DFT results

LaPd (P21/m)
functional: TM
near-Fermi-level density of states (DOS, window half-width ≈ 0.4 eV): 0.802 states/eV per atom

MnFe₂Co (Pmm2, orthorhombic), (110) surface plane, 10.2 Å slab
functional: r2SCAN
near-Fermi-level density of states (DOS, window half-width ≈ 0.2 eV): 0.523 states/eV per atom
maximum spin magnetic moment on a single atom: 3.934 μ_B

LiLuS₂ (I4₁/amd, tetragonal), (001) surface plane, 8.1 Å slab
functional: WC
calculated band gap: 1.65 eV

La₄Ag₃Cu (P4/mmm, tetragonal), (110) surface plane, 7.8 Å slab
functional: PBEsol
near-Fermi-level density of states (DOS, window half-width ≈ 0.2 eV): 1.199 states/eV per atom

Cs2AgCl (Cmcm)
functional: AM05
remark: doubtful: it includes the strain energy of another functional's geometry
E_form: -1.06 eV per atom

Sc6Ir5Pt (Cmmm), neutral Sc-on-Ir antisite (site 3 of 3), 36-atom cell, from the pure elements
functional: PBEsol
formation enthalpy: 2.25 eV

TiTa₂Ru₆Al₃ (P3̄m1, trigonal)
functional: PBEsol
near-Fermi-level density of states (DOS, window half-width ≈ 0.4 eV): 0.477 states/eV per atom

ZrTiPdIn (P4mm, tetragonal), (110) surface plane, 12.8 Å slab
functional: WC
workfunction: 4.06 eV

Ba3ZrFe2O9 (P-3m1)
functional: r2SCAN
cell parameter a: 5.686 Å
c-axis length: 6.972 Å

Ca₂Rh₃PtSn₄ (P4̄m2, tetragonal)
functional: HSE06
near-Fermi-level density of states (DOS, window half-width ≈ 0.4 eV): 0.447 states/eV per atom

IrIn₅ (I4/mcm, tetragonal), Bᵢ (q = 0), supercell of 24 atoms
functional: LDA
near-Fermi-level density of states (DOS, window half-width ≈ 0.4 eV): 0.285 states/eV per atom

FeCoHfSi₂ (I4̄m2, tetragonal)
functional: PBEsol
calculated band gap: 0.00 eV

CaNi₃CuAg (Amm2, orthorhombic)
functional: r2SCAN
atomic volume: 14.9 A^3/atom

Na₂ZrTeO₆ (R3̄, rhombohedral), In_{Zr}, 1 out of 4
functional: r2SCAN
reflectance R at λ = 589 nm: 8.716 %
RI at 589 nm: 1.837
optical constant k at λ = 589 nm: 0.020
RI at 193 nm: 2.156
optical constant k at λ = 193 nm: 0.883

Ag₂CuPS₄ (I4̄, tetragonal)
functional: r2SCAN
cell parameter a: 5.637 Å
c-axis length: 10.00 Å
density: 4.582 g/cm³
mean NN distance: 2.218 Å
closest atom–atom distance: 2.066 Å

NaLa₂FeO₆ (R3̄, rhombohedral), Hᵢ (q = 0), supercell of 30 atoms
functional: r2SCAN
net spin magnetic moment per cell: 8 μ_B
maximum spin magnetic moment on a single atom: 2.426 μ_B

Rh₂NiAl (Fm3̄m, cubic)
functional: PBEsol
remark: without LO-TO splitting
ω_max(Γ): 314 cm⁻¹

Ba2SbTe5 (I4mm), Sn substituting for Sb, 1 in 4
functional: vdW-DF2
near-Fermi-level density of states (DOS, window half-width ≈ 0.4 eV): 0.312 states/eV per atom

Fr₂MoOCl₅ (I4mm, tetragonal), (100) surface plane, 10.9 Å slab
functional: BEEF-vdW
remark: doubtful: it includes the strain energy of another functional's geometry
surface energy per unit area: 0.16 J m⁻²

Mg₂B (C2/m, monoclinic), (100) surface plane, 10.8 Å slab
functional: HSE12s
calculated band gap: 0.00 eV

TaWMo₁₄ (P4/mmm, tetragonal), Nb_{Mo} (site 3 of 5), 1 out of 28
functional: PBEsol
substitution energy: -0.40 eV

NiPdPt₂Sn₂ (Pm, monoclinic)
functional: PBEsol
remark: doubtful: a label or description may not fit the structure that was computed
enthalpy of mixing ΔH_mix from the P21/m end members PdPtSn and NiPtSn: 29.88 meV/atom

Sr₂BiNbO₆ (R3, rhombohedral), Oᵢ (q = 0), supercell of 30 atoms
functional: TASK
onset energy of strong light absorption (abs. coeff. 10/μm): 3.949 eV
reflectance R at λ = 589 nm: 14.54 %
RI at 589 nm: 2.231
optical constant k at λ = 589 nm: 0.056
RI at 193 nm: 2.211
optical constant k at λ = 193 nm: 1.001

Y₅Sc₃As₇P (R3m, rhombohedral)
functional: PET-OMAD-S (machine-learned potential)
atomic volume: 22.1 A^3/atom

LaPd₂SbP (P4/nmm, tetragonal)
functional: HSE06
remark: doubtful
near-Fermi-level density of states (DOS, window half-width ≈ 0.2 eV): 0.274 states/eV per atom

MnPdTe2 (R3m), sheet, 1 layer
functional: rVV10
magnetic moment: 0.88 μB per atom

YAgZrS₄ (Imma, orthorhombic)
functional: PBEsol
median energy of optical transitions: 3.530 eV
mh* (harmonic average over directions): 0.346 m_0

AgC₄N₃ (Ima2, orthorhombic), In_{Ag}, 1 out of 4
functional: LC-ωPBE
calculated widest gap in the density of states around EF: 8.679 eV
calculated occupied-unoccupied gap: 8.679 eV

LaPt (Fm3̄m, cubic), (110) surface plane, 4.2 Å slab
functional: r²SCAN+SOC
near-Fermi-level density of states (DOS, window half-width ≈ 0.2 eV): 0.941 states/eV per atom

HfV₂MoO₁₀ (Pmn2₁, orthorhombic), Ti_{V} (site 2 of 2), 1 out of 4
functional: HSE06
calculated widest gap in the density of states around EF: 2.828 eV
calculated occupied-unoccupied gap: 0.000 eV
maximum spin magnetic moment on a single atom: 0.230 μ_B

NbW₆Mo₅ (Immm, orthorhombic)
functional: HISS
near-Fermi-level density of states (DOS, window half-width ≈ 0.4 eV): 0.321 states/eV per atom

TaMo₇Ga₄C₄ (P6̄m2, hexagonal), middle dopant–dopant configuration
functional: PBEsol
near-Fermi-level density of states (DOS, window half-width ≈ 0.4 eV): 0.576 states/eV per atom
pairwise interaction energy ΔE_int (positive = repulsive): -0.061 eV